First-principles data

monoclinic P21/c ZrO2 with 3.12% cation-site Be doping and 1.56% of O sites vacant for charge compensation, film constrained in plane to the (001) net of the polar phase, biaxially strained by +2%, own lowest-energy orientation, alloy modeled by one Zr31BeO63 SQS by HSE06 on r2SCAN+rVV10 geometries (remark: not checked against measurements) => calculated band gap (counting any defect levels) 5.16 eV
monoclinic (P21/c) ZrO2 with Al on 6.25% of the cation sites and Ta on 6.25% of the cation sites, clamped to the polar phase's (001) plane at -2% biaxial strain, in its own lowest orientation, one quasi-random Zr28Al2Ta2O64 cell by r2SCAN (remark: not checked against measurements) => mean static permittivity (at fixed strain) 19.7, static permittivity normal to the film (at fixed strain, with its long axis along the film's normal and its twofold axis in the film's plane) 16.6, mean optical permittivity 4.85, lowest principal static permittivity (at fixed strain) 16.3, middle principal static permittivity (at fixed strain) 21.3, highest principal static permittivity (at fixed strain) 21.6
a-InGaZnO4 (low density, 4.75 g/cc), O atom (neighbours Ga at 1.79 Å (which has 4 O), In at 2.09 Å (5 O), In at 2.21 Å (4 O); 2.82 Å from the defect) at an O vacancy (charge 0; the missing O was bonded to 1 In, 1 Ga and 1 Zn; nearest metals In at 1.5 Å, Zn at 1.7 Å, Ga at 2.7 Å, Zn at 2.9 Å and Zn at 3.5 Å) by LAK ΔSCF on r2SCAN geometries (remark: not checked against measurements; a learned potential made the glass; includes a lasting rearrangement of the glass) => core-level O 1s binding-energy shift (relative to its element's mean in the defect-free film) -0.75 eV
Rh(111) at a terrace loading of 4.0 Cl/nm², etch step *RhCl + *Cl → RhCl2(g) (the Rh is an adatom, and takes Cl from the terrace), 0.99 nm² supercell by rev-vdW-DF2//r2SCAN+rVV10 (remark: not checked against measurements; a higher saddle may lie on the way; its electronic state is in doubt; r2SCAN+rVV10's magnetism here may be an artefact) => activation barrier 0.07 eV, reverse barrier (from the adsorbed products) 0.34 eV
the aqueous cleavage of the Si-N bond of Si(NHSiH3)(NH2)2-NH2 (a cluster model of silicon nitride) by water, 3 further explicit waters, in pure water, associative path by r2SCAN-D4/SMD//B3LYP-D4 (remark: this method missed its lab check; in ωB97M-V/SMD it lies below a neighboring minimum, so is no barrier from that side) => Gibbs energy of the third transition state relative to the separated reactants (H transfer, 25 °C) -14.5 kJ/mol
surface-hydroxylated m-HfO2(-111) (2.3 OH_t and 2.3 OH_br per nm²), C atom (bonded to 3 H and C; one of 2 alike) of intact adsorbed AlMe2(OiPr), adsorbate coverage of 0.76 per nm² by r2SCAN+rVV10 => bond length C-H 1.09 Å, bond length C-C 1.52 Å, height above the adsorbate-free surface's top heavy atom 1.8 Å
the reaction SiH2N(C(CH3)(NCH(CH3)2))(CH(CH3)2)* → iPr-amd* + SiH2* on Ni/Si-terminated NiSi(010) (axes b < a < c), iPr-amd: N,N'-diisopropylacetamidinate by harmonic transition-state theory on optB88-vdW//rev-vdW-DF2 (remark: the same calculation in rev-vdW-DF2 missed its lab check on barriers) => log10 of the forward rate constant in s⁻¹ (200 °C) 4.0, log10 of the forward rate constant in s⁻¹ (300 °C) 5.5, log10 of the forward rate constant in s⁻¹ (400 °C) 6.6, log10 of the backward rate constant in s⁻¹ (300 °C, per site at unit coverages) 0.0
amorphous 3:2:1 indium-gallium-zinc oxide, O atom (bonded to 2 In, 1 Ga and 1 Zn; 3.03 Å from the defect) at interstitial H (charge -1; as H on metal; nearest metals In at 1.9 Å, In at 2.0 Å, Ga at 2.8 Å, Ga at 3.0 Å and In at 3.5 Å) by HSE06 on r2SCAN geometries (remark: such values missed their lab check; a learned potential made the glass; the structure isn't a minimum in HSE06; usually not the lowest form at this charge) => quadrupole coupling C_Q of ¹⁷O -4.16 MHz